DFT results

r2SCAN gives the yttrium scandium silicide Y3ScSi2 (space group Immm, #71) a real part ε1 of the complex permittivity for 633 nm light of 2.6 and an ε2 at 633 nm of 20.
r2SCAN gives Mg3PdAl3Si2 (space group P-62m) a real part ε1 of the complex permittivity for 633 nm light of 4.1 and an ε2 at 633 nm of 35.
r2SCAN predicts that intermetallic ScIrGa (space group P-62m, #189) has a real part ε1 of the complex permittivity for 633 nm light of -1.9 and an ε2 at 633 nm of 11.
r2SCAN gives Ba2Pd6Bi (space group C2/m) a real part ε1 of the complex permittivity for 633 nm light of -1.4 and an ε2 at 633 nm of 14.
r2SCAN predicts that intermetallic Ti3Nb3Pt2 (space group R32, #155) has a real part ε1 of the complex permittivity for 633 nm light of -6.8 and an ε2 at 633 nm of 38.
r2SCAN gives Ca5Mg3 (space group Cmmm) a real part ε1 of the complex permittivity for 633 nm light of -8.7 and an ε2 at 633 nm of 3.7.
r2SCAN gives Hf6ON (space group P-31c, #163) a real part ε1 of the complex permittivity for 633 nm light of 5.5 and an ε2 at 633 nm of 17.
r2SCAN predicts that intermetallic SrPtZn2 (space group R-3m, #166) has a real part ε1 of the complex permittivity for 633 nm light of -8.5 and an ε2 at 633 nm of 11.
r2SCAN gives the scandium hafnium gallium germanide ScHfGaGe3 (space group Amm2, #38) a real part ε1 of the complex permittivity for 633 nm light of 2.8 and an ε2 at 633 nm of 24.
r2SCAN gives intermetallic HoAu (space group Pm-3m, #221) a real part ε1 of the complex permittivity for 633 nm light of -5.3 and an ε2 at 633 nm of 5.5.
r2SCAN gives the calcium magnesium platinum germanide Ca2MgPt3Ge4 (space group P-4m2, #115) a real part ε1 of the complex permittivity for 633 nm light of -7.7 and an ε2 at 633 nm of 11.
r2SCAN+rVV10 gives the copper indium selenide CuIn2Se4 (space group I-4, #82) a real part ε1 of the complex permittivity for 633 nm light of 5.4 and an ε2 at 633 nm of 0.93.
r2SCAN gives La2Ir4ZnSb3 (space group P-4m2) a real part ε1 of the complex permittivity for 633 nm light of 4.6 and an ε2 at 633 nm of 16.
r2SCAN predicts that intermetallic Hf3NbGa2 (space group Cmmm, #65) has a real part ε1 of the complex permittivity for 633 nm light of 5.1 and an ε2 at 633 nm of 22.
r2SCAN gives intermetallic Mg8Ir2Ag (space group C2/m, #12) a real part ε1 of the complex permittivity for 633 nm light of -5.8 and an ε2 at 633 nm of 21.
r2SCAN predicts that the calcium palladium silicide Ca2PdSi3 (space group P6/mmm, #191) has a real part ε1 of the complex permittivity for 633 nm light of 8.5 and an ε2 at 633 nm of 10.